Lu2PdSi3 (space group Pmma)
functional: r2SCAN
mean screening shift of the Pd 3d5/2 core level: 0.78 eV